DFT results

At the DFT-r2SCAN level, cristobalite-like germanium diselenide (I$\bar{4}$2d) shows a r2SCAN-calculated ε$_{inf}$ of 6.93.